amorphous InGaZnO₄ with 6.9 OH groups/nm², N atom (bonded to 2 C and Sn) of intact adsorbed Sn(NMe2)4, areal coverage of 0.86 per square nanometer; PBEsol ΔSCF on r2SCAN+rVV10 geometries (remark: not checked against measurements; one small patch, and a learned potential made the glass; the surface is metastable, as it has a lower form; at best metastable, as a reacted form is lower); N 1s core-level shift relative to N bonded to 2 C and Sn in gas-phase Sn(NMe2)4 -0.40 eV
Ir(111)-(2×2)-O (θ = 1/4, fcc sites), N atom (in C4H12NSi; bonded to 2 C and Si, and to Ir of the surface) of reacted SiMe3(NMe2) (split into C4H12NSi (on Ir and O) and CH3 (on O)), areal coverage of 0.98 per square nanometer; RPBE ΔSCF on r2SCAN+rVV10 geometries (remark: not checked against measurements; other products may be lower); N 1s binding energy plus the adsorbate-free surface's work function, minus the 1s binding energy of N bonded to 2 C and one Si in gas-phase Me3SiNMe2 1.10 eV
α-cristobalite SiO₂ (101) with silanol number α_OH = 4.9 nm⁻² (single silanols), N atom (in a molecule with no bond to the surface; bonded to 2 C; accepting an H bond from O) of intact adsorbed imidazole, areal coverage of 0.61 per square nanometer; r2SCAN ΔSCF on r2SCAN+rVV10 geometries (remark: not checked against measurements); core-level N 1s binding-energy shift (relative to N bonded to 2 C in gaseous imidazole) 0.26 eV; initial-state part of the N 1s shift (relative to N bonded to 2 C in gaseous imidazole) 1.13 eV; final-state (screening) part of the N 1s shift (relative to N bonded to 2 C in gaseous imidazole) -0.87 eV
clean (0001)-oriented α-Al₂O₃ surface, N atom (bonded to H, N and C; donating an H bond to O) of intact adsorbed benzotriazole, areal coverage of 0.73 per square nanometer; r2SCAN ΔSCF on r2SCAN+rVV10 geometries (remark: not checked against measurements); core-level N 1s binding-energy shift (relative to N bonded to H, C and N in gaseous benzotriazole) -1.05 eV; initial-state part of the N 1s shift (relative to N bonded to H, C and N in gaseous benzotriazole) 0.11 eV; final-state (screening) part of the N 1s shift (relative to N bonded to H, C and N in gaseous benzotriazole) -1.16 eV
uncovered (0001) face of ruthenium, N atom (in C2H5N; bonded to 2 C, and to 2 Ru of the surface) of the adsorbed product of the step NMe2* → MeN=CH2* + H* (earlier: NMe2 is adsorbed alone), areal coverage of 0.99 per square nanometer; r2SCAN ΔSCF on r2SCAN+rVV10 geometries (remark: not checked against measurements; the product may have lower forms); core-level N 1s binding-energy shift (relative to N bonded to H and 2 C in gaseous HNMe2, after adding the adsorbate-free surface's work function) -1.75 eV; initial-state part of the N 1s shift (relative to N bonded to H and 2 C in gaseous HNMe2, after adding the adsorbate-free surface's work function) 2.46 eV; final-state (screening) part of the N 1s shift (relative to N bonded to H and 2 C in gaseous HNMe2, after adding the adsorbate-free surface's work function) -4.21 eV
monoclinic hafnium dioxide, N_O-Hᵢ pair, charge +2, on the O site with 3 Hf at 2.04 to 2.14 Å, atom: N with 1 H at 1.02 Å, 1 O at 1.49 Å and 2 Hf at 2.17 to 2.27 Å, part of the defect; HSE06 ΔSCF on r2SCAN geometries (remark: such values missed their lab check); N 1s core-level shift with respect to N_O in the -1 charge state 4.82 eV
Si₃N₄ on polar Al₀.₂₅Ga₀.₇₅N surfaces, N atom (bonded to 3 Si at 1.61 to 1.72 Å; 3.4 Å from the defect's centre; 5.6 Å into the amorphous Si3N4 from the interface at the N face (000-1) of Al0.25Ga0.75N) at an N vacancy (charge -1; 3.4 Å into the amorphous Si3N4 from the interface at the metal face (0001) of Al0.25Ga0.75N) in a stack; r2SCAN ΔSCF on HSE06 geometries (remark: atoms' shifts narrowly missed their lab check; one small model of the interface; includes this model's interface dipole); N 1s CLS vs. the mean BE in the defect-free Al₀.₂₅Ga₀.₇₅N interior -0.42 eV
clean Si-Co-Si trilayer-terminated CoSi₂(111), N atom (bonded to 2 H and C, and to Si of the surface) of intact adsorbed aniline, areal coverage of 0.91 per square nanometer; RPBE ΔSCF on r2SCAN+rVV10 geometries (remark: not checked against measurements); core-level N 1s binding-energy shift (relative to N bonded to 2 H and C in gaseous aniline, after adding the adsorbate-free surface's work function) 0.81 eV
uncovered (110) face of molybdenum, N atom (in C8H24N4Ta; bonded to 2 C and Ta, and to Mo of the surface; N-C 1.45 to 1.47 Å, N-Ta 2.35 Å, N-surface Mo 2.19 Å) of reacted Ta(NMe2)5 (split into C8H24N4Ta (on Mo) and C2H6N (on Mo)), areal coverage of 0.89 per square nanometer; r2SCAN ΔSCF on r2SCAN+rVV10 geometries (remark: not checked against measurements; other products may be lower); shift in nitrogen 1s binding energy from the mean value for inequivalent nitrogen atoms bonded to 2 C and Ta in gaseous pentakis(dimethylamino)tantalum, after addition of the adsorbate-free surface's work function 0.39 eV; initial-state part of the N 1s shift (relative to N bonded to 2 C and Ta in gaseous Ta(NMe2)5, the mean over its unlike such atoms, after adding the adsorbate-free surface's work function) 2.47 eV; final-state (screening) part of the N 1s shift (relative to N bonded to 2 C and Ta in gaseous Ta(NMe2)5, the mean over its unlike such atoms, after adding the adsorbate-free surface's work function) -2.08 eV
disilicon dinitride oxide in Cmc2₁, point defect Ti_Si, charge 0, atom: N with 2 Si at 1.71 Å and 1 Ti at 1.87 Å, 1.9 Å from the defect; r2SCAN ΔSCF (remark: such values missed their lab check); N 1s core-level shift relative to the perfect crystal -0.58 eV; N 1s BE shift due to initial-state effects, relative to the perfect lattice -0.17 eV; final-state relaxation contribution to the N 1s BE shift from the perfect-lattice value -0.41 eV
uncovered (111) face of copper, N atom (in C3H11AlN; bonded to 3 C and Al) of reacted AlH3(NMe3) (split into C3H11AlN (on Cu) and H (on Cu)), areal coverage of 1.14 per square nanometer; RPBE ΔSCF on r2SCAN+rVV10 geometries (remark: not checked against measurements; other products may be lower; the hole is probably overscreened in this small cell); core-level N 1s binding-energy shift (relative to N bonded to 3 C and Al in gaseous AlH3(NMe3), after adding the adsorbate-free surface's work function) -0.45 eV
β-Si3N4 in P63/m, interstitial Rh, charge -1, atom: N with 3 Si at 1.71 to 1.76 Å, 2.9 Å from the defect; PBEsol ΔSCF on r2SCAN geometries (remark: such values missed their lab check); N 1s BE shift referenced to the same crystallographic site in the pristine host -0.84 eV; N 1s core-level binding energy shift relative to the average over N sites in the perfect crystal -0.75 eV
bare NiAl(110) surface, N atom (bonded to H and 2 C, and to Al of the surface) of intact adsorbed HNEtMe, areal coverage of 1.08 per square nanometer; PBEsol ΔSCF on r2SCAN+rVV10 geometries (remark: not checked against measurements); core-level N 1s binding-energy shift (relative to N bonded to H and 2 C in gaseous HNEtMe, after adding the adsorbate-free surface's work function) 0.30 eV
wurtzite aluminum nitride in P6₃mc, point defect Zr_Al, charge +1, atom: N with 3 Al at 1.89 to 1.91 Å and 1 Zr at 2.04 Å, 2.0 Å from the defect; PBEsol ΔSCF on r2SCAN geometries (remark: such values missed their lab check); N 1s core-level shift relative to the perfect crystal 0.54 eV
monoclinic gallia, point defect N_O, charge +1, on the O site with 3 Ga at 1.84 to 1.94 Å, atom: N with 1 O at 1.56 Å and 3 Ga at 1.96 to 2.04 Å, part of the defect; PBEsol ΔSCF on r2SCAN geometries (remark: such values missed their lab check); N 1s core-level shift with respect to N_O in the -1 charge state 3.84 eV
bare TiN(100), N atom (in N2; bonded to N) of reacted N2O (split into N2 (on Ti) and O (on Ti)), coverage 0.86 per nm²; r2SCAN ΔSCF on r2SCAN+rVV10 geometries (remark: not checked against measurements; other products may be lower); change in N 1s binding energy from that of N bonded to N in N₂O vapour, after adding the surface's pre-adsorption work function -6.01 eV; initial-state part of the N 1s XPS chemical shift relative to nitrogen bonded to one neighboring nitrogen in N₂O vapor (work function of the surface before adsorption added) -0.53 eV; final-state contribution to the N 1s core-level shift relative to N bonded to N in gas-phase N₂O after adding the work function of the adsorbate-free surface -5.48 eV
c-silicon, N_Si-Fᵢ pair, charge 0, atom: N with 3 Si at 1.82 to 1.84 Å and 1 F at 2.34 Å, part of the defect; r2SCAN ΔSCF (remark: such values missed their lab check; one k-point can split like atoms by about 0.3 eV); N 1s core-level shift with respect to N_Si in the -1 charge state 0.29 eV; initial-state contribution to the N 1s core-level shift relative to substitutional N on the Si site in charge state -1 0.15 eV; final-state component of the N 1s CLS (vs. N_Si with q = -1) 0.14 eV
m-phase HfO₂(010) film between TiN(001) contacts with 3.7 added oxygen atoms per square nanometer, N atom (bonded to 5 Ti at 2.08 to 2.17 Å and 1 Al at 2.28 Å; bonded to the added Al; 2.1 Å into the electrode from the electrode's outer plane) at Al on Ti's site (in the electrode's outer plane) in a stack; LAK ΔSCF on r2SCAN geometries (remark: atoms' shifts narrowly missed their lab check; one small model of the interface); N 1s chemical shift relative to the same atom in the absence of the defect -0.32 eV
wurtzite gallium(III) nitride, Zn_Ga-Hᵢ pair, charge 0, atom: N with 3 Ga at 1.91 to 1.95 Å and 1 Zn at 1.94 Å, 1.9 Å from the defect; PBEsol ΔSCF on r2SCAN geometries (remark: such values missed their lab check); N 1s core-level shift relative to the perfect crystal -0.24 eV
coherent epitaxial film of Al₀.₂₅Ga₀.₇₅N on the (0001) surface of GaN, N atom (bonded to 4 Ga at 1.91 to 1.97 Å; 2.4 Å from the defect's centre; 6.1 Å into the GaN from the interface at the N face (000-1) of GaN) at interstitial H (charge -1; 5.5 Å into the GaN from the interface at the Ga face (0001) of GaN) in a stack; HSE06 ΔSCF (remark: atoms' shifts narrowly missed their lab check; one small model of the interface; the alloy is an ordered stand-in); N 1s CLS vs. the mean BE in the defect-free GaN interior -0.81 eV
hydroxylated monoclinic ZrO₂ (1̄11) facet with 4.5 μ-OH groups per nm², N atom (in C9H17N2O3Zr; bonded to 2 C and Zr, and to Zr of the surface; one of 2 alike) of the adsorbed product of the step O-Zr(C5H5)(NMe2)2* + O3 → O-Zr(NMe2)2(C5H5O3)* (earlier: ZrCp(NMe2)3 binds at O-H and loses NMe2 as HNMe2), areal coverage of 0.75 per square nanometer; r2SCAN ΔSCF on r2SCAN+rVV10 geometries (remark: not checked against measurements; the product may have lower forms); N 1s core-level shift (CLS) referenced to N with 2 C and one Zr as bonded neighbors in an isolated ZrCp(NMe2)3 molecule -0.35 eV; initial-state part of the N 1s shift (relative to N bonded to 2 C and Zr in gaseous ZrCp(NMe2)3) 0.66 eV; final-state (screening) part of the N 1s shift (relative to N bonded to 2 C and Zr in gaseous ZrCp(NMe2)3) -1.01 eV
bare Rh(111), N atom (bonded to O and N, and to Rh of the surface) of intact adsorbed N2O, coverage 1.01 per nm²; RPBE ΔSCF on r2SCAN+rVV10 geometries (remark: not checked against measurements; at best metastable, as a reacted form is lower); core-level N 1s binding-energy shift (relative to N bonded to N and O in gaseous N2O, after adding the adsorbate-free surface's work function) -6.37 eV
Si3N4 on the polar faces of GaN, N atom (bonded to 1 H at 1.03 Å, 2 Si at 1.84 to 2.10 Å and 1 Ga at 2.03 Å; 3.4 Å from the defect's centre; 1.4 Å into the amorphous Si3N4 from the interface at the Ga face (0001) of GaN) at a Ga dangling bond (backed by three N) (charge -1; 0.5 Å into the GaN from the interface at the Ga face (0001) of GaN) in a stack; r2SCAN ΔSCF on HSE06 geometries (remark: atoms' shifts narrowly missed their lab check; one small model of the interface; the defect has rebonded away from its first site; includes this model's interface dipole); N 1s CLS vs. the mean BE in the defect-free GaN interior 0.61 eV
bare RuAl(110) surface, N atom (bonded to C and N, and to Ru of the surface) of intact adsorbed benzotriazole, areal coverage of 1.00 per square nanometer; RPBE ΔSCF on r2SCAN+rVV10 geometries (remark: not checked against measurements); core-level N 1s binding-energy shift (relative to N bonded to N and C in gaseous benzotriazole, after adding the adsorbate-free surface's work function) -1.15 eV
clean C54 TiSi₂(001) surface, N atom (in C2H6NSn; bonded to 2 C and Sn) of reacted Sn(NMe2)4 (split into C2H6NSn (on Si and Ti), 2 × C2H6N (on Ti) and C2H6N (on Si)), areal coverage of 0.64 per square nanometer; RPBE ΔSCF on r2SCAN+rVV10 geometries (remark: not checked against measurements; the thin slab distorts; the surface is metastable, as it has a lower form; other products may be lower); Fermi-referenced nitrogen 1s binding energy plus the adsorbate-free surface's work function, minus the 1s binding energy of nitrogen bonded to 2 C and Sn in gaseous Sn(NMe2)4 -1.89 eV
SiO2 on the polar faces of GaN, N atom (bonded to 4 Ga at 1.94 to 1.95 Å; 5.0 Å from the defect's centre; 4.0 Å into the GaN from the interface at the Ga face (0001) of GaN) at interstitial H (charge -1; 5.2 Å into the GaN from the interface at the Ga face (0001) of GaN) in a stack; r2SCAN ΔSCF on HSE06 geometries (remark: atoms' shifts narrowly missed their lab check; one small model of the interface); N 1s CLS vs. the mean BE in the defect-free GaN interior -0.34 eV